NiSi (Pmmn), (010) surface, 11.4 Å film | r²SCAN | density of electronic states g(E) within roughly 0.2 eV on either side of the Fermi level: 0.346 states/eV per atom
OsPt4 (R-3m, #166) | r²SCAN | density of electronic states g(E) within roughly 0.2 eV on either side of the Fermi level: 1.141 states/eV per atom
NbH (I4/mmm) | LDA | density of electronic states g(E) within roughly 0.2 eV on either side of the Fermi level: 0.542 states/eV per atom | mean carrier speed at the Fermi energy: 4.746 10⁵ m/s
Ta2WCN2 (Amm2, #38) | vdW-DF | density of electronic states g(E) within roughly 0.2 eV on either side of the Fermi level: 0.081 states/eV per atom